Calculated properties

r²SCAN+rVV10 predicts that Ga₃La₂Rh₄Zn (space group P4̄m2) has a DOS near EF (about ±0.4 eV) of 0.462 states/eV per atom. r²SCAN gives the neutral point defect Ti(Co) in Co₃Ti₅ (space group P6₃/mcm) (supercell size: 32 atoms) a DOS near EF (about ±0.4 eV) of 1.023 states/eV per atom. r²SCAN+SOC predicts that the point defect Zn(Al) in AgAlZr₂ (space group P4/mmm) (1/8 substitution) has a DOS near EF (about ±0.4 eV) of 0.739 states/eV per atom. PBEsol predicts that the neutral point defect Cᵢ in Al₃Ir₂RhZr₃ (space group P31m) (supercell size: 27 atoms) has a DOS near EF (about ±0.4 eV) of 0.545 states/eV per atom.